SevenNet-l3i5 (machine-learned potential) predicts that CrBrI2 (space group Amm2, orthorhombic) (remark: not the ground state; doubtful: it includes the strain energy of another functional's geometry) has an energy relative to the Ama2 structure of -3.37 meV/atom.